Task: estimate the r²SCAN result for the point defect Al_Ge in triclinic Hf₃Ge in P1 (1 in 8).
Answer: density of states within about 0.4 eV of the Fermi energy 0.828 states/eV per atom

Q: What does HISS give for Cr3Si-type Ti₃Pt?
A: The density of states within about 0.4 eV of the Fermi energy is 0.814 states/eV per atom.

Q: What does PBEsol give for the point defect Zn_Al in orthorhombic Ti₃Cu₄Al in Pmm2 (1 in 4)?
A: The density of states within about 0.4 eV of the Fermi energy is 0.712 states/eV per atom.

Q: What does r²SCAN give for the neutral point defect V_Pt in orthorhombic Ti₃Pt₂PdZnIn₂ in Amm2 (27-atom cell)?
A: The density of states within about 0.4 eV of the Fermi energy is 0.721 states/eV per atom.

Q: What does r²SCAN give for tetragonal SrAg₃Ga in I4mm?
A: The density of states within about 0.4 eV of the Fermi energy is 0.421 states/eV per atom.

Task: estimate the r2SCAN+SOC result for Y8PtSe3S4 in R-3m.
Answer: density of states within about 0.4 eV of the Fermi energy 0.441 states/eV per atom

Task: estimate the HSE06 result for orthorhombic Zr₅CN₄ in Immm.
Answer: density of states within about 0.4 eV of the Fermi energy 0.264 states/eV per atom

Q: What does r²SCAN give for Mo₆AgSe₈ Chevrel phase?
A: The density of states within about 0.4 eV of the Fermi energy is 0.545 states/eV per atom.